Q: What does GFN1-xTB (tight binding) give for Mo2NbSe8W (space group Pmm2) ((010) biaxial strain, ε = -1.5%)?
A: The density of states within about 0.4 eV of the Fermi level is 0.315 states/eV per atom, the energy relative to the unstrained cell is 4.145 meV/atom and the mean in-plane stress, positive in tension is -2.466 GPa.

Q: What does rSCAN give for AuPdSn2 (space group P-31m) (remark: doubtful)?
A: The density of states within about 0.4 eV of the Fermi level is 0.337 states/eV per atom.

Q: What does PBE give for quadruple perovskite CaCu3O12V4?
A: The density of states within about 0.4 eV of the Fermi level is 0.372 states/eV per atom and the largest spin moment on one atom is 0.386 μB.

Task: estimate the WC result for Co6Ge3MgSi3 (space group P-6m2).
Answer: density of states within about 0.4 eV of the Fermi level 0.533 states/eV per atom

Q: What does PBEsol give for RbNi4In6 (space group P-6m2)?
A: The density of states within about 0.4 eV of the Fermi level is 0.511 states/eV per atom.

Q: What does LDA give for CoMoSi4 (space group Cmme)?
A: The density of states within about 0.4 eV of the Fermi level is 0.477 states/eV per atom.

Task: estimate the PBEsol result for RuIr2VO8 (space group Cmm2) (on the lattice of RuIr2NbO8).
Answer: density of states within about 0.4 eV of the Fermi level 0.555 states/eV per atom, spin polarisation near the Fermi level 16.55 % and largest spin moment on one atom 0.617 μB

Q: What does r2SCAN+rVV10 give for E-phase NiSiTi ((001) biaxial strain, ε = +3%)?
A: The density of states within about 0.4 eV of the Fermi level is 0.529 states/eV per atom.

Q: What does PBEsol give for Al10Ni3Rh2 (space group P4/mmm) ((001) biaxial strain, ε = +4.5%)?
A: The density of states within about 0.4 eV of the Fermi level is 0.405 states/eV per atom, the energy relative to the unstrained cell is 43.29 meV/atom and the mean in-plane stress, positive in tension is 9.379 GPa.

Q: What does r²SCAN give for Au2CuSn3 (space group P63/mcm) (+2% biaxial strain in the (0001) plane)?
A: The density of states within about 0.4 eV of the Fermi level is 0.342 states/eV per atom.

Task: estimate the r²SCAN result for TiYZr2 (space group P3m1) ((0001) biaxial strain, ε = -1%).
Answer: density of states within about 0.4 eV of the Fermi level 1.142 states/eV per atom

Q: What does PBE give for orthorhombic B2Ru?
A: The density of states within about 0.4 eV of the Fermi level is 0.249 states/eV per atom, the Drude plasma energy (mean over directions) is 3.549 eV and the resistivity times mean free path, ρλ (mean over directions) is 19.15 10⁻¹⁶ Ω m².

Q: What does PBEsol give for Cr2MoO9 (space group P4/mmm) (under 10 GPa pressure) (remark: doubtful)?
A: The density of states within about 0.4 eV of the Fermi level is 0.454 states/eV per atom.

Q: What does PBEsol give for Au2HgSn (space group P-6m2) (at 0.5 GPa)?
A: The density of states within about 0.4 eV of the Fermi level is 0.349 states/eV per atom.

Q: What does PBEsol give for IrO4Rh (space group Pmn21) (uniaxial strain ∥ [100]: +2.25%)?
A: The density of states within about 0.4 eV of the Fermi level is 0.516 states/eV per atom, the energy relative to the unstrained cell is 7.646 meV/atom and the uniaxial stress, positive in tension is 10.73 GPa.

Task: estimate the WC result for InSb (space group P63/mmc).
Answer: density of states within about 0.4 eV of the Fermi level 0.569 states/eV per atom